DFT results

* ZrGaZn<sub>2</sub> [No. 139]: GGA-PBEsol formation energy from the elements -0.25 eV per atom
* HgZn3S2Te2 [R3m]: r²SCAN formation energy from the elements -0.56 eV per atom
* BaSiCl6 [Fm-3m]: rSCAN (remark: doubtful: it includes the strain energy of another functional's geometry) formation energy from the elements -1.68 eV per atom
* LaCuPdAu [Pmmm]: r²SCAN formation energy from the elements -0.33 eV per atom
* Sr4SeTe3 [Cmmm]: GAM formation energy from the elements -1.44 eV per atom
* WMoSe2S2 [P1]: r2SCAN+D3(BJ) formation energy from the elements -0.86 eV per atom
* B2Al4Sb5As [P3m1]: HSE formation energy from the elements 0.03 eV per atom
* Mg<sub>2</sub>CdHg<sub>4</sub>Se<sub>7</sub> [No. 160]: r2SCAN+SOC (remark: doubtful: it includes the strain energy of another functional's geometry) formation energy from the elements -0.68 eV per atom